First-principles data

RPBE on r2SCAN+rVV10 geometries run on short-circuited TiN(111)/Hf0.5Zr0.5O2(001)/TiN(111) capacitor with a polar Pca2_1 film and Ti-terminated electrodes, 8 cation planes thick, ordered alloy, rock-salt TiN strained to fit the film, abrupt single-domain model, polarization counted from cubic fluorite, with Y in place of all the outermost cations and 1/2 O removed for each outermost cation at its top interface, polarized away from the top interface (remark: not checked against measurements; the film became distorted at an interface) finished: E_⊥ in the film (normal to the film plane, negative if opposing P) = -7.9 MV/cm